{"compound": "NH-terminated TiN(111) (1 ML of NH on the sites of the next N layer)", "system": "F atom (in F3Ti; bonded to Ti; one of 3 alike) of the adsorbed product of the step N-H* + TiF4 → N-TiF3* + HF, surface concentration Γ = 1.08 nm⁻²", "method": "r2SCAN on r2SCAN+rVV10 geometries", "remark": "an idealized termination; the product may have lower forms", "Bader charge of F (ground state) [e]": -0.68, "Bader charge of F (with the core hole, counting its charge) [e]": 0.01, "adsorbate's gain of Bader electrons with the core hole (which overstates the charge transfer)": 0.57}
{"compound": "reaction NiCp(NO)* + H* → Ni(NO)* + CpH* on Ni-terminated δ-Ni2Si(100) (axes b < a < c) precovered with 7.6 H per nm²", "system": "lateral cell area: 1.05 nm²", "method": "harmonic transition-state theory on optB88-vdW//rev-vdW-DF2", "remark": "the same calculation in rev-vdW-DF2 missed its lab check on clean surfaces' barriers; the layer rearranges into a higher form than its reference, and a lower one may exist; the surface itself rearranges; the barrier may be too low, as DFT didn't follow the whole path; DFT didn't follow the whole path; may be too fast, as any rise to the separated fragments isn't counted", "log10 of the forward rate constant in s⁻¹ (200 °C, per site at unit coverages)": 3.4, "log10 of the forward rate constant in s⁻¹ (300 °C, per site at unit coverages)": 5.0, "log10 of the forward rate constant in s⁻¹ (400 °C, per site at unit coverages)": 6.1}
{"compound": "shorted metal-ferroelectric-metal structure of Pca2_1 ZrO2(001) with W(110) as top and bottom electrodes", "system": "8 cation planes thick, bcc W strained to fit the film, abrupt single-domain model, polarization counted from cubic fluorite, with 1/2 F added for each outermost cation at its top interface, polarized away from the top interface", "method": "LDA on r2SCAN+rVV10 geometries", "remark": "not checked against measurements", "shift of the top interface's electron barrier from the stoichiometric interface's [eV]": -0.25}
{"compound": "monoclinic HfO2", "space_group": "P21/c", "system": "Mg on Hf's site next to Sc on Hf's site, charge -1, atom: Mg with 7 O at 2.03 to 2.30 Å, part of the defect", "method": "r2SCAN ΔSCF", "remark": "such values missed their lab check, which had only other elements; the frozen core may make Mg's shifts 10 to 20% too large", "core-level Mg 2p binding-energy shift (relative to Mg on Hf's site at charge -2) [eV]": 0.44, "initial-state part of the Mg 2p shift (relative to Mg on Hf's site at charge -2) [eV]": 0.44, "final-state (screening) part of the Mg 2p shift (relative to Mg on Hf's site at charge -2) [eV]": 0.00}
{"compound": "a-In–Ga–Zn–O with cation ratio In:Ga:Zn = 1:1:4", "system": "Zn atom (neighbours O at 1.94, 1.95 and 2.04 Å; H at 1.71 Å; nearest metal Ga at 2.76 Å; 1.71 Å from the defect) at an O vacancy holding one H (charge 0; as H on metal; the missing O was bonded to 1 In and 2 Zn; nearest metals Zn at 1.8 Å, Zn at 1.9 Å, In at 2.5 Å, Zn at 2.8 Å and In at 3.0 Å)", "method": "LAK on r2SCAN geometries", "remark": "not checked against measurements; a learned potential made the glass; the isotropic part lacks core polarization; this form is never the stable one in HSE06", "isotropic ⁶⁷Zn hyperfine coupling [MHz]": 13.9, "principal ⁶⁷Zn hyperfine value (smallest in size) [MHz]": 11.5, "principal ⁶⁷Zn hyperfine value (middle in size) [MHz]": 13.3, "principal ⁶⁷Zn hyperfine value (largest in size) [MHz]": 16.9}
{"compound": "bare bixbyite In2O3(111)", "system": "C atom (bonded to H and 2 C; one of 5 alike) of intact adsorbed aniline, coverage 0.56 per nm²", "method": "r2SCAN on r2SCAN+rVV10 geometries", "Bader charge of C (ground state) [e]": -0.01, "Bader charge of C (with the core hole, counting its charge) [e]": -1.27, "adsorbate's gain of Bader electrons with the core hole (which overstates the charge transfer)": 0.19, "range of the initial-state C 1s shifts over the like atoms (highest less lowest) [eV]": 0.36}
{"compound": "pristine (110) facet of Mo", "system": "ordered monolayer of the alcohol C10H5F17O (R-OH → RO* + ½ H2, R = 1H,1H,2H,2H-perfluorodecyl), coverage 2.38 molecules nm⁻², 1 per surface cell", "method": "BEEF-vdW on rev-vdW-DF2 geometries", "remark": "not checked against measurements", "reaction energy per molecule (from the uncoated surface and the gas, negative if favourable) [eV]": -2.22, "work function of the uncoated surface [eV]": 4.80}
{"compound": "freestanding (10-10)-oriented film of wurtzite AlN (P63mc, 6 cation layers thick)", "system": "1 In_Al in a bare 3×2 cell of 92 Å², dopants in the first subsurface cation layer", "method": "PBEsol on r2SCAN+rVV10 geometries", "remark": "not checked against measurements", "solution energy (taking up wurtzite InN and giving off wurtzite AlN) [eV per In]": 0.475, "change on doping in the vacuum-level step (face near the dopants minus far face) [eV]": -0.08}